Simulation summary

Task: estimate the r2SCAN+rVV10//rev-vdW-DF2 result for CH3Cl(a) → CH3(a) + Cl(a) on the Mo(111) facet (remark: not checked against measurements).
Answer: surface reaction energy ΔE, each adsorbate in its own cell -2.66 eV

Q: What does r2SCAN+rVV10//rev-vdW-DF2 give for the surface step RuCl4* + H* → RuCl3* + HCl* on the (0001) face of ruthenium (remark: this method puts whole depositions too far uphill)?
A: The surface reaction energy ΔE, each adsorbate in its own cell is 2.22 eV.